Calculations on the (221) facet of L12-ordered Pt3Co with r2SCAN yield a WF of 5.07 eV.
With r2SCAN, we obtain for the (100) facet of CuZrHf in C2/m, #12 a WF of 4.18 eV.
With r2SCAN, we obtain for the (211) facet of TcW in P4_2/mmc, #131 a WF of 4.53 eV.
With r2SCAN, we obtain for the (0001) facet of AlLa2I3 in P-3m1, #164 a WF of 3.58 eV.
Calculations on the (170) facet of In2RhCa in Cmcm, #63 with r2SCAN yield a WF of 3.32 eV.
With r2SCAN, we obtain for the (101) facet of Sc3C4 in P4/mnc, #128 a WF of 2.40 eV.
With PBEsol, we obtain for the (10-12) facet of Nb4HfSc in P-3m1, #164 a WF of 3.68 eV.
With PBEsol, we obtain for the (211) facet of AlCa3O in Pm-3m, #221 a WF of 2.83 eV.
With LDA, we obtain for the (110) facet of Sn6CaBa in P4/mmm, #123 a WF of 3.80 eV.
Calculations on the (211) facet of Au2MgO4 in I4_1/a, #88 with r2SCAN yield a WF of 6.36 eV.
Calculations on the (111) surface of Hf3ZrB4N in Pmmm with PBEsol yield a WF of 3.77 eV.
Calculations on the (21-30) facet of D019 SnFe3 in P6_3/mmc, #194 with r2SCAN yield a WF of 4.27 eV.
With r2SCAN, we obtain for the (110) facet of ReNbTe in F-43m, #216 a WF of 3.87 eV.
Calculations on the (31-1) facet of Sc3S4 in C2/m, #12 with r2SCAN yield a WF of 3.65 eV.
With r2SCAN, we obtain for the (211) facet of Zn2AuLi in Fm-3m, #225 a WF of 4.04 eV.
Calculations on the (110) facet of Al2RhRu in Fm-3m, #225 with PBEsol yield a WF of 4.80 eV.